AuRh3Y4 (P4/mmm, tetragonal)
functional: HSE06
mean density of states in a window of roughly ±0.4 eV centred on E_F: 0.441 states/eV per atom

Al5Ni2Co2Ru (P4mm, tetragonal)
functional: PBEsol
net magnetization: 0.03 Bohr magnetons per atom

SnFeMn2 (F-43m, cubic)
functional: r2SCAN
mean density of states in a window of roughly ±0.2 eV centred on E_F: 1.096 states/eV per atom
mean carrier speed at the Fermi energy: 2.579 10⁵ m/s
spin polarization near the Fermi level: -63.09 %
maximum local spin moment: 3.655 μB

(100)-oriented CoTaZrSi2 surface (I-4m2, tetragonal), 3.8 Å film
functional: HSE12s
maximum local spin moment: 1.950 μB

ordered InCl0.6I0.4 (C2/m, monoclinic)
functional: GW (G0W0@PBEsol)
computed direct band gap: 2.202 eV

(001)-oriented CuAg6Au5 surface (Immm, orthorhombic), 12.0 Å film
functional: HSE06
mean density of states in a window of roughly ±0.2 eV centred on E_F: 0.250 states/eV per atom

(010)-oriented VZrHfN3 surface (Imm2, orthorhombic), 8.9 Å film
functional: PBEsol
work function Φ: 2.63 eV

Sn3P4 (R-3m)
functional: PET-MAD-S 1.6 (machine-learned potential)
formation energy per atom: 0.04 eV per atom

IrMn3TiHf3 (Pmmm, orthorhombic)
functional: SevenNet-0 (machine-learned potential)
shear modulus (VRH average): 40.29 GPa
Hill-averaged Young's modulus: 112.5 GPa
ω_max(Γ) of the simulation cell: 242.1 1/cm
mixing energy relative to Hf4Mn3Ir and Ti4Mn3Ir in the Pmmm structure: -10.33 meV atom⁻¹
Hill-averaged Poisson ratio: 0.396
longitudinal sound velocity v_l (polycrystalline): 4.315 km/s

RhZnYGe2 (I-4m2, tetragonal)
functional: SevenNet-0 (machine-learned potential)
softest optical mode frequency at q = 0 (negative if unstable): -32.68 1/cm

(11-20)-oriented Al6Cu3Co surface (P3m1, trigonal), 8.1 Å film
functional: HSE06
mean density of states in a window of roughly ±0.2 eV centred on E_F: 0.227 states/eV per atom

Zn5NiPd (P4/mmm, tetragonal), neutral Zn_i, 28-atom cell, from the pure elements
functional: r2SCAN
defect formation energy: -0.48 eV

Ga2Se5 (I4/m, tetragonal)
functional: OFR2
computed largest energy gap near the Fermi level: 1.705 eV
computed energy gap between occupied and unoccupied states: 1.705 eV

V2HgCdO6 (P1, triclinic)
functional: HSE06+D3(BJ)
formation energy per atom: -1.83 eV per atom

(110)-oriented Al2SbBi surface (I-42d, tetragonal), 4.4 Å film
functional: r2SCAN+rVV10
electron affinity χ: 3.60 eV

Ta5Fe (P4/mmm), (110) surface, 4.5 Å film
functional: r2SCAN
net magnetization: 0.07 Bohr magnetons per atom